First-principles data

Crystal & Space group & Case & Theory & Magnetization M [Bohr magnetons per atom] \\
\hline
tetragonal americium oxychloride (AmOCl) & P4/nmm, tetragonal & (100) surface, thickness t = 9.9 Å & HSEsol & 2.00 \\
(100)-oriented tetragonal FeRh$_2$Ge surface & I4/mmm, tetragonal & thickness t = 4.0 Å & HSE06 hybrid DFT & 1.14 \\
(100)-oriented tetragonal WCoPt$_2$ surface & I4/mmm, tetragonal & thickness t = 3.8 Å & r2SCAN meta-GGA & 0.49 \\
orthorhombic neptunium diantimonide (NpSb$_2$) & Cmce, orthorhombic & - & DFT-LDA & 1.24 \\